We ran r²SCAN on AgPdNbO$_{4}$ (No. 40) and found that its net magnetization is 0.00 μB/atom.

When SrLa$_{2}$Re$_{4}$O$_{12}$ (No. 6) (transition: Néel) is calculated with HSE06 fit to orders, the MFA antiferromagnetic ordering temperature T_N by total-energy mapping with the HSE06 hybrid functional is 1702 K, the Curie-Weiss temperature from HSE06 energy mapping is -1960 K, the magnon band width W$_{mag}$ (HSE06 fit to spin configurations) is 305 meV and the HSE06 magnon velocity v$_{m}$ by the energy-mapping method is 99.0 km s⁻¹.

When the (01$\bar{1}$) Cs$_{8}$CrO$_{5}$(N$_{3}$)$_{3}$F surface (No. 1) (spin-restricted) is calculated with r2SCAN+rVV10 (remark: perhaps lowered by a distortion), the surface energy per unit area is 0.28 J m⁻².

We ran r2SCAN+rVV10 on Ba$_{2}$AuSb (No. 225) and found that its incompressibility is 37 GPa.